Computed values

ScZrOs2 in Fm-3m, No. 225, (110) face by DFT-r2SCAN => work function φ 4.3 eV